Simulation summary

| compound | space group | case | theory | remark | result |
|---|---|---|---|---|---|
| α-MoSi2 | No. 139 | - | r2SCAN | - | Mo phonon band center 236 cm^-1; Si phonon band center 323 cm^-1 |
| 2H-CuScO2 | P63/mmc | - | r2SCAN | - | slope of the CB edge energy vs. temperature at room temperature in a fixed cell -0.34 meV/K; zero-point shift ΔE_CBM excluding lattice expansion -126 meV; CBM renormalization at room temperature without thermal expansion -193 meV |
| Ag1 Hf1 Rb1 Te3 | No. 11 | - | r2SCAN and r2SCAN+rVV10 | - | highest polar LO phonon frequency 184 cm^-1 |
| Ni2Ge | P63/mmc | Ge 3d core level, reference: germanium, in space group 227 | r2SCAN | - | electron binding energy with the Fermi level taken as zero 29.10 eV; binding energy shift ΔE_B -0.26 eV; core-level shift in the initial-state approximation 0.09 eV; final-state relaxation component of ΔBE -0.35 eV |
| BiCuZrS4 | Imma | holes | HSE06 with spin–orbit coupling | - | Seebeck coefficient S at room temperature and doping concentration 1e+18 cm⁻³ 482 μV K⁻¹; Seebeck coefficient S at room temperature and doping concentration 1e+19 cm⁻³ 293 μV K⁻¹; Seebeck coefficient S at room temperature and doping concentration 1e+20 cm⁻³ 135 μV K⁻¹; Seebeck coefficient S at room temperature and doping concentration 1e+21 cm⁻³ 45 μV K⁻¹ |
| As1 Te1 | No. 225 | Te 3d5/2 level | HSE06 | - | electron binding energy with the Fermi level taken as zero 570.10 eV |
| Bi1 O3 Y1 | No. 161 | hole transport | r2SCAN with spin–orbit coupling | - | Seebeck coefficient S at room temperature and doping concentration 1e+18 cm⁻³ 719 μV K⁻¹; Seebeck coefficient S at room temperature and doping concentration 1e+19 cm⁻³ 520 μV K⁻¹; Seebeck coefficient S at room temperature and doping concentration 1e+20 cm⁻³ 324 μV K⁻¹; Seebeck coefficient S at room temperature and doping concentration 1e+21 cm⁻³ 148 μV K⁻¹ |
| Cd1 S1 Se4 Zn4 | No. 44 | - | r2SCAN | signs depend on the cell's orientation | electro-optical coefficient r42 -2.68 pm/V; electro-optical coefficient r51 2.67 pm/V; electro-optical coefficient r13 2.61 pm/V; electro-optical coefficient r23 -2.60 pm/V; electro-optical coefficient r33 -0.01 pm/V |